| compound | symmetry | functional | result |
|---|---|---|---|
| hafnium titanium iridium silicide (HfTiIr2Si4) | #6 | GGA-PBEsol | electronic density of states near the Fermi level (within about 0.2 eV) 0.548 states/eV per atom |
| intermetallic Re2CuGa | #123 | PET-OMat-S (machine-learned potential) | mean atomic volume 13.9 Å3/atom |